{"formula": "CoTeCl", "sg": "#12", "xc": "DD-RSH-CAM", "calculated band gap [eV]": 1.77}
{"formula": "Mg2CdHgSe4", "sg": "#121", "xc": "HSEsol", "calculated smallest direct gap [eV]": 1.913}
{"formula": "Zr2N2BrI", "sg": "#25", "xc": "r2SCAN+D3(BJ)", "remark": "doubtful", "hole mass (harmonic mean over directions) [m_e]": 0.465}
{"formula": "C8H6S2", "sg": "#14", "xc": "HSE06+D3", "remark": "doubtful", "mean electron mass [electron masses]": 2.62}
{"formula": "Y2C3N6", "sg": "#12", "xc": "hybrid DFT (HSE06)", "calculated band gap [eV]": 3.59}
{"formula": "BaSrZrTiO6", "sg": "#216", "xc": "hybrid DFT (HSE06)", "calculated smallest direct gap [eV]": 3.881}
{"formula": "KLaHf2O6", "sg": "#38", "xc": "BLYP", "remark": "doubtful: it includes the strain energy of another functional's geometry", "energy of formation [eV per atom]": -3.43}
{"formula": "Ta2Mn", "sg": "#139", "xc": "DFT-PBEsol", "remark": "without LO-TO splitting", "top optical phonon [cm⁻¹]": 260}
{"formula": "ZrTiSe2Te2", "sg": "P3m1", "case": "at 1.5 GPa", "xc": "HSE06+D3(BJ)", "density of states within about 0.2 eV of the Fermi level [states/eV per atom]": 0.159}
{"formula": "CsZnH3", "sg": "#221", "xc": "DFT (r2SCAN)", "density [g/cm³]": 4.876, "mean distance to the nearest neighbour [Å]": 2.216, "lattice constant a [Å]": 4.093, "mean distance from the Zn site to its 6 nearest neighbours [Å]": 2.046}
{"formula": "cubic Mg2Si", "xc": "GW (G0W0@PBEsol)", "calculated band gap [eV]": 0.55, "observed": "band gap = 0.77 eV (antifluorite, 0 K)"}
{"formula": "W5Mn3", "sg": "#139", "xc": "DFT-PBEsol", "remark": "doubtful", "transverse speed of sound in a polycrystal [km/s]": 2.605, "elastic Debye temperature [K]": 362.6}
{"formula": "TaCu3", "sg": "#194", "xc": "SG4", "remark": "without LO-TO splitting", "top optical phonon [cm⁻¹]": 240}
{"formula": "Zr2PtIr3Si4", "sg": "#115", "case": "lattice fixed to that of Zr2PtNi3Si4", "xc": "SCAN", "calculated band gap [eV]": 0.00}
{"formula": "InGa5AsP5", "sg": "P3m1", "xc": "DFT-PBEsol", "mean electron mass [electron masses]": 0.11}
{"formula": "TiAlO3", "sg": "#62", "case": "ε_[010] = -1.5%, uniaxial", "xc": "DFT-PBEsol", "density of states within about 0.4 eV of the Fermi level [states/eV per atom]": 0.438, "spin polarisation near the Fermi level [%]": 96.36, "largest spin moment on one atom [μB]": 0.907, "energy relative to the unstrained cell [meV/atom]": 1.097, "uniaxial stress, positive in tension [GPa]": -2.383}
{"formula": "Mo3RhPt2", "sg": "#156", "xc": "hybrid DFT (HSE06)", "calculated band gap [eV]": 0.00}
{"formula": "RhTeBr", "sg": "P3m1", "xc": "DFT (LDA)", "bulk modulus [GPa]": 36}
{"formula": "Co7PdNi2", "sg": "#156", "xc": "DFT-PBEsol", "density of states within about 0.2 eV of the Fermi level [states/eV per atom]": 0.914, "spin polarisation near the Fermi level [%]": -64.48, "largest spin moment on one atom [μB]": 1.720}
{"formula": "KAg2AsO4", "sg": "#23", "xc": "DFT-PBEsol", "lattice constant a [Å]": 5.856, "lattice constant b [Å]": 5.899, "lattice constant c [Å]": 7.043, "density [g/cm³]": 5.375, "mean distance to the nearest neighbour [Å]": 2.000}
{"formula": "NiS2", "sg": "P63mc", "xc": "r2SCAN+D3(BJ)", "density of states within about 0.2 eV of the Fermi level [states/eV per atom]": 0.307, "shear modulus (Hill average) [GPa]": 28.60, "Young's modulus (Hill average) [GPa]": 73.13, "elastic constant C11 [GPa]": 193.0, "elastic constant C12 [GPa]": 71.49, "elastic constant C13 [GPa]": 24.38}
{"formula": "AgSb2F12", "sg": "#2", "xc": "r2SCAN+D3(BJ)-ATM+SOC", "remark": "doubtful: it includes the strain energy of another functional's geometry", "energy of formation [eV per atom]": -2.21}
{"formula": "MgGaAlSe3Te", "sg": "#1", "xc": "MS2", "remark": "doubtful: it includes the strain energy of another functional's geometry", "energy of formation [eV per atom]": -0.85}
{"formula": "CrPt6Au", "sg": "#123", "case": "spin-unpolarized", "xc": "DFT-PBEsol", "density of states within about 0.4 eV of the Fermi level [states/eV per atom]": 1.232, "energy relative to the ferromagnetic start [meV per Cr atom]": 300.6}
{"formula": "PuAsTe", "sg": "#129", "xc": "SevenNet-l3i5 (machine-learned potential)", "remark": "doubtful: it relaxed to a cell whose proportions differ from the given one's by over 8%", "lowest optical phonon at the zone centre (negative if imaginary) [cm⁻¹]": 31.89}
{"formula": "Mn2IrRu2PtAl2", "sg": "#115", "xc": "DFT-PBEsol", "bulk modulus [GPa]": 236}
{"formula": "Ru2CoPt4Ti", "sg": "#123", "xc": "hybrid DFT (HSE06)", "remark": "not the ground state", "net moment [μB per atom]": 0.72}
{"formula": "BaPd4O8", "sg": "#166", "xc": "SevenNet-l3i5 (machine-learned potential)", "volume [Å³ per atom]": 16.2}
{"formula": "Co4Ni3Ga", "sg": "#139", "case": "biaxial ε_∥ = +0.5%, (001) plane", "xc": "DFT-PBEsol", "strain normal to the (001) plane [%]": -0.604}
{"formula": "K2Cd2STeSe", "sg": "#8", "case": "biaxial ε_∥ = +1.5%, (001) plane", "xc": "DFT-PBEsol", "hole mass (harmonic mean over directions) [m_e]": 0.490, "energy relative to the unstrained cell [meV/atom]": 1.128, "mean in-plane stress, positive in tension [GPa]": 0.465}
{"formula": "Sc3Ga3WO12", "sg": "#146", "case": "lattice fixed to that of Sc3In3WO12", "xc": "G0W0+BSE", "binding energy of the lowest direct exciton [eV]": 0.807, "energy of the lowest bright exciton [eV]": 4.478, "refractive index at 589 nm with excitons": 2.245}
{"formula": "TaVPd4Ni2", "sg": "#21", "xc": "PET-OMat-S (machine-learned potential)", "volume [Å³ per atom]": 14.1}